Computed values

Compound; Symmetry; Case; Functional; Result; experiment
In2GaN2As; C2; O substituting for N (next to 2 Ga and 2 In), 1 in 10; SevenNet-0 (machine-learned potential); substitution energy -2.8 eV; -
niobium selenide (NbSe2); P63/mmc, no. 194; two-dimensional (2D) nanosheet, 2 layers thick; DFT-r2SCAN; density of states within about 0.2 eV of the Fermi level 0.726 states/eV per atom; -
VN; F-43m; (110) surface, 4.6 Å film; r2SCAN+rVV10; work function 4.3 eV; VN (Fm-3m): work function 3.56 eV
iridium nickel silicide (IrNiSi2); Pmm2, no. 25; (110) face, d_slab = 4.5 Å; DFT-PBE; density of states within about 0.2 eV of the Fermi level 0.554 states/eV per atom; -
C54 TiSi2; -; -; WC+SOC; density of states within about 0.4 eV of the Fermi level 0.351 states/eV per atom; -
1T-SnSSe; -; two-dimensional (2D) nanosheet, 1 ML; PBE+D3(BJ); energy of formation -0.4 eV per atom; -
double perovskite LiSr2ReO6; I4/m, no. 87; -; DFT-PBEsol; static permittivity 23; -
tantalum niobium germanide (Ta2NbGe6); -; (001)-oriented film, film thickness ca. 14 Å, {0001} surface in the underlying hexagonal setting; rev-vdW-DF2; work function 4.7 eV; -
B2AsSb; P-4m2, no. 115; silicon substitutional on arsenic (Si_As), 1/8 substitution; DFT-PBE; "lattice constant a 3.560 Å; lattice constant c 5.062 Å; mean distance from the doped site to its 4 nearest neighbours 2.083 Å; change in volume per atom -0.621 %"; -
Ge2Sb2S5; P-3m1, no. 164; two-dimensional (2D) nanosheet, 2 layers thick; rev-vdW-DF2; ionization potential 5.6 eV; -
sodium manganese hydride (NaMnH4); Cmmm, no. 65; (010) face, d_slab = 13.5 Å; DFT-PBEsol; "distance between the film's outermost nuclei 12.59 Å; shortest distance between two atoms 1.620 Å"; -
manganese oxide (Mn5O8); C2/m, no. 12; tungsten substitutional on manganese (W_Mn) (site 1 of 3), 1/10 substitution; DFT-PBE; "net spin moment of the cell 9 μB; largest spin moment on one atom 3.649 μB"; -